First-principles data

Within rev-vdW-DF2, ordered MoS<sub>0.25</sub>Te<sub>1.75</sub> (P3m1) (biaxially strained by -2.4% in the (0001) plane) is found to have a calculated minimum vertical band gap of 0.371 eV.